amorphous In-Zn mixed oxide with a molar In-to-Zn ratio of 2:1, In atom (bonded to 4 O; to 5 O without the defect; 2.06 Å from the defect) at an O vacancy (charge +2; the missing O was bonded to 2 In and 1 Zn; nearest metals In at 2.1 Å, Zn at 2.4 Å, In at 3.0 Å, Zn at 3.0 Å and In at 3.2 Å) by r2SCAN meta-GGA (remark: not checked against measurements; a learned potential made the glass; includes a lasting rearrangement of the glass; without the cell's charged background, about 0.2 eV higher per unit of positive charge; with the core hole its sign may differ) -> In 1s XPS binding energy shift (initial-state approximation) referenced to the mean of all In sites in the defect-free film 0.52 eV, initial-state chemical shift of the In 1s XPS binding energy from the same atom's defect-free value 0.46 eV
amorphous In-Ga-Zn oxide (In:Ga:Zn = 2:3:1), In atom (bonded to 6 O; 3.66 Å from the defect) at interstitial H (charge -1; as a hydroxyl; nearest metals Ga at 2.5 Å, In at 2.7 Å, In at 2.8 Å, In at 3.0 Å and Ga at 3.0 Å) by r2SCAN meta-GGA (remark: not checked against measurements; a learned potential made the glass; it may ionize in a larger cell; metals trap two of the electrons, and in HSE06 such forms are almost never as stable as charge +1; without the cell's charged background, about 0.2 eV higher per unit of positive charge; with the core hole its sign may differ) -> In 1s XPS binding energy shift (initial-state approximation) referenced to the mean of all In sites in the defect-free film 0.12 eV, initial-state chemical shift of the In 1s XPS binding energy from the same atom's defect-free value 0.04 eV